DFT results

| crystal | space group | case | functional | remark | result |
|---|---|---|---|---|---|
| Na₃Sc₃Ga₂N₆ | P-6, hexagonal | +1.6% biaxial strain in the (0001) plane | DFT-HSE06 | - | calculated E_g 0.79 eV |
| WTiCo₈Al₂ | P3m1, trigonal | - | DFT-PBEsol | - | formation energy from the elements -0.21 eV atom⁻¹ |
| Mg3Cu4Ga | I4/mmm | - | DFT-PBEsol | without LO-TO splitting | ω_max(Γ) 299 cm^-1 |
| BaBiPO6 | P312 | - | DFT-r2SCAN | doubtful | direction-averaged hole mass m_h (harmonic mean) 4.921 mₑ |
| SnV₂S₅Te | P3m1, trigonal | - | DFT-r2SCAN | - | near-Fermi-level density of states (DOS, window half-width ≈ 0.2 eV) 0.123 states/eV per atom; spin polarization near the Fermi level 84.71 %; largest on-site spin moment 1.260 μ_B |
| Mg₅CrNi₂O₈ | P4/mmm, tetragonal | - | MACE-MPA-0 (machine-learned potential) | - | elastic stiffness constant C44 114.8 GPa; Poisson's ratio (Hill) 0.236; isotropic aggregate V_P 7.979 km s⁻¹; transverse wave speed c_T in a polycrystalline solid 4.691 km s⁻¹; Debye temperature (elastic) 724.7 K |
| CaMnSb₂ | P4/nmm, tetragonal | -1.5% biaxial strain in the (001) plane | DFT-PBEsol | - | volume 23.6 A^3/atom |
| CeTeF | P6₃/mmc, hexagonal | - | SevenNet-l3i5 (machine-learned potential) | - | formation energy from the elements -2.55 eV atom⁻¹ |
| Np₂Rh₂Sn | P4/mbm, tetragonal | +3% uniaxial strain along [001] | DFT-PBEsol | - | volume 19.9 A^3/atom |
| CuGe₂ | C2/m, monoclinic | - | DFT-PBEsol | - | formation energy from the elements 0.12 eV atom⁻¹ |
| PbBiAsO₅ | P-1, triclinic | - | DFT-PBEsol | - | formation energy from the elements -1.35 eV atom⁻¹ |
| ordered Ga₂CS₀.₅Se₀.₅ | I-4, tetragonal | on the lattice of Al4C2SSe | MS2 | - | electron effective mass m* 0.31 mₑ |